Simulation summary

* CoTiV4O12 (C2, monoclinic): r2SCAN+U m(Co) 2.60 Bohr magnetons
* ScMgRu4Ga2 (P4/mmm): DFT (r2SCAN) m(Sc) -0.04 Bohr magnetons, m(Ru) 0.45 Bohr magnetons
* Cr(NH3)4(OH)Cl2·2H2O (P-1): r2SCAN+U+rVV10 m(Cr) 2.46 Bohr magnetons
* RhPd3Pt8 (P1, triclinic): DFT (r2SCAN) m(Rh) 1.04 Bohr magnetons
* Na3U2NpN6 (C2/m, monoclinic): DFT (r2SCAN) m(U) 0.75 Bohr magnetons, m(Np) 2.25 Bohr magnetons
* Ag3CrCl8 (C222, orthorhombic): r2SCAN+U+rVV10 m(Cr) 2.72 Bohr magnetons
* NiMn3(PO4)4 (Pm): r2SCAN+U m(Ni) 1.64 Bohr magnetons
* CsMgCrCl6 (P312, trigonal): r2SCAN+U+rVV10 m(Cr) 2.75 Bohr magnetons
* MoPd6Sn (P4/mmm, tetragonal): DFT (r2SCAN) m(Mo) 1.27 Bohr magnetons
* Rb2BaUSe4 (P2/m, monoclinic): r2SCAN+rVV10 m(U) 2.02 Bohr magnetons
* Cs2VH4F10 (P2_1/c, monoclinic): r2SCAN+U m(V) 0.77 Bohr magnetons
* PuCoSn (P-62m, hexagonal): DFT (r2SCAN) m(Pu) 4.89 Bohr magnetons, m(Sn) -0.06 Bohr magnetons
* MoNi14Al (P4/mmm): DFT (r2SCAN) m(Mo) -0.06 Bohr magnetons, m(Al) -0.03 Bohr magnetons
* Rb2UBr6 (P2_1/c, monoclinic): r2SCAN+U m(U) 1.96 Bohr magnetons
* CoPd5P (P4/mmm): DFT (r2SCAN) m(Co) 2.48 Bohr magnetons
* MnVSe4 (C2/m, monoclinic): r2SCAN+rVV10 m(Mn) 3.30 Bohr magnetons, m(V) 1.41 Bohr magnetons